Simulation summary

When CuSiON (space group Cmce, orthorhombic) is calculated with HSE06, the calculated least direct gap is 2.52 eV, the density is 4.16 g/cm³ and the energy above competing phases is 80 meV/atom.
When CuAl5S8 thiospinel is calculated with r²SCAN+rVV10, the net magnetic moment is 0.00 μB per atom.